First-principles data

1. Ti3N2 in R-3c, No. 167: r2SCAN epitaxial strain on AlN(0001) at the optimal symmetry-conserving lattice match 4.1 %, area of the smallest interface cell matching the AlN(0001) substrate to within 2% 150 Å², ε_misfit for the best simple lattice match to AlN(0001) without symmetry breaking 4.1 %, misfit strain for the best simple lattice match to AlN(0001) 4.1 %
2. titanium nitride: r2SCAN epitaxial strain on AlN(0001) at the optimal symmetry-conserving lattice match 3.8 %, area of the smallest interface cell matching the AlN(0001) substrate to within 2% 100 Å², ε_misfit for the best simple lattice match to AlN(0001) without symmetry breaking 3.8 %, misfit strain for the best simple lattice match to AlN(0001) 3.8 %